Simulation summary

Crystal; Space group; Case; Functional; Remark; Quadrupole coupling eQVzz/h of ¹⁷O [MHz]; Net spin on the atom (in its Voronoi cell) [electrons]
alpha-Al2O3; R-3c, rhombohedral; iridium interstitial (Ir_i), charge -2, spin 1/2, about C1 symmetry, nucleus: O with 4 Al at 1.81 to 2.14 Å, 4.48 Å from the atom with the most spin; r2SCAN on HSE06 geometries; a lower, rearranged state exists; 3.39; 0.014